Computed values

compound & case & functional & remark & result \\
\hline
crystalline GaP (F-43m) containing 6.25 Te_P impurities per hundred P sites (1.5×10²¹ cm⁻³) & periodic dopants in charge state q = 0, undoped lattice parameters from r2SCAN, w/o SOC & TASK on r2SCAN geometries & not checked against measurements & conduction valley offset ΔE$_L$ from the band edge (undoped host) 0.239 eV; L-valley energy shift with respect to the CB edge due to doping 0.093 eV; Γ-valley offset from the conduction band edge in the undoped material 0.808 eV; doping-induced change in the conduction valley offset E$_Γ$ − E$_c$ 0.179 eV \\
lead-doped SiGe (F-43m) with a dopant concentration of 3.7×10²⁰ atoms/cm³ (1.56% of the silicon replaced) & ordered alloy, neutral dopants in a periodic supercell, undoped r2SCAN lattice parameters, without SOC & r²SCAN & not checked against measurements & conduction valley offset ΔE$_L$ from the band edge (undoped host) 0.421 eV; L-valley energy shift with respect to the CB edge due to doping -0.013 eV \\
ZnTe (F-43m) with Cl on 3.12% of the Te sites (5.6×10²⁰ cm⁻³) & periodic array of neutral dopants, at the undoped r2SCAN+rVV10 lattice, no spin-orbit coupling & TASK on r2SCAN geometries & not checked against measurements & conduction valley offset ΔE$_L$ from the band edge (undoped host) 0.259 eV; L-valley energy shift with respect to the CB edge due to doping 0.311 eV \\
GaSb (F-43m) with Zn on 1.56% of the Ga sites (2.7×10²⁰ cm⁻³) & periodic array of neutral dopants, at the undoped r2SCAN+rVV10 lattice, no spin-orbit coupling & LAK on r2SCAN geometries & not checked against measurements & conduction valley offset ΔE$_L$ from the band edge (undoped host) 0.129 eV; L-valley energy shift with respect to the CB edge due to doping -0.004 eV; CBM-referenced energy of the pristine host's conduction valley at 0.81 of the Γ→X path 0.464 eV; doping-induced shift of the conduction band valley at 0.81 of the way from Γ to X relative to the band edge -0.005 eV \\
phosphorus-doped ZnTe (F-43m) with a dopant concentration of 5.6×10²⁰ atoms/cm³ (3.12% of the tellurium replaced) & ordered neutral dopants, r2SCAN+rVV10 lattice parameters of the pristine host, spin-orbit coupling neglected & r²SCAN & not checked against measurements & conduction valley offset ΔE$_L$ from the band edge (undoped host) 0.355 eV; L-valley energy shift with respect to the CB edge due to doping 0.022 eV \\
SiGe (F-43m) with Mn on 1.56% of the Ge sites (3.7×10²⁰ cm⁻³) & ordered alloy, periodic array of neutral dopants, at the undoped r2SCAN lattice, no spin-orbit coupling & TASK on r2SCAN geometries & not checked against measurements; its carriers are neither clearly free nor bound & conduction valley offset ΔE$_L$ from the band edge (undoped host) 0.541 eV; L-valley energy shift with respect to the CB edge due to doping 0.011 eV \\
thallium-doped GaSb (F-43m) with a dopant concentration of 5.5×10²⁰ atoms/cm³ (3.12% of the gallium replaced) & ordered neutral dopants, r2SCAN+rVV10 lattice parameters of the pristine host, spin-orbit coupling neglected & r²SCAN & not checked against measurements & conduction valley offset ΔE$_L$ from the band edge (undoped host) 0.194 eV; L-valley energy shift with respect to the CB edge due to doping -0.003 eV; CBM-referenced energy of the pristine host's conduction valley at 0.81 of the Γ→X path 0.557 eV; doping-induced shift of the conduction band valley at 0.81 of the way from Γ to X relative to the band edge -0.002 eV \\
GaP (F-43m) with Te on 3.12% of the P sites (7.7×10²⁰ cm⁻³) & periodic array of neutral dopants, at the undoped r2SCAN lattice, no spin-orbit coupling & HSE06 on r2SCAN geometries & not checked against measurements & conduction valley offset ΔE$_L$ from the band edge (undoped host) 0.240 eV; L-valley energy shift with respect to the CB edge due to doping 0.061 eV; Γ-valley offset from the conduction band edge in the undoped material 0.508 eV; doping-induced change in the conduction valley offset E$_Γ$ − E$_c$ 0.076 eV \\